DFT results

crystal & symmetry & method & net spin moment [μB per atom] \\
\hline
hexagonal Os$_3$Ir & P6$_3$/mmc & PBE & 0.00 \\
cubic KPaCl$_6$ & F$\bar{4}$3m & r²SCAN+rVV10 & 0.00 \\